With r2SCAN, we obtain for orthorhombic ZnRuSc (Imma) a d_NN(Zn–Zn) of 2.50 angstrom, a shortest Ru–Zn bond length of 2.58 angstrom and a shortest Sc–Ru bond length of 2.99 angstrom.
Calculations on tetragonal AlGaBeSe4 (I-4) with HSE06 yield a calculated E_g of 2.80 eV.
Calculations on monoclinic selenium (C2/m) with r²SCAN+rVV10 yield a stiffness matrix element C11 of 18.8 GPa, a stiffness matrix element C12 of 14.5 GPa, a stiffness matrix element C13 of 25.6 GPa, a stiffness matrix element C22 of 104 GPa, a stiffness matrix element C23 of 38.5 GPa and a stiffness matrix element C33 of 76.5 GPa.
With HSE06, we obtain for monoclinic PaTh3Ce2P6 (C2/m) a calculated E_g of 0.00 eV.
Calculations on trigonal V2CSe2 (P-3m1) with r²SCAN+rVV10 yield a bare Drude plasma energy of 1.89 eV, a lowest principal unscreened plasma frequency of 0.58 eV, a lowest bulk plasmon energy of 7.85 eV, a percentage of solar radiation absorbed by an opaque slab of 52 %, a light transmittance τ_v of a 10 nm layer of 23 % and a width of the hyperbolic region of 0.00 eV.
With HSE06, we obtain for tetragonal Ni4Hf3Sb2As2 (I-42m) a calculated E_g of 0.64 eV.
Calculations on orthorhombic Bi2CaBa3O9 (Immm) with r2SCAN yield a crystallographic density D_x of 7.09 g/cc.
With r2SCAN, we obtain for triclinic WBaN3 (P1) a m*_h (17° off [10−1]) of 0.59 m_0, a m_h* (10° from a) of 1.9 m_0 and a hole effective mass along b* of 12 m_0.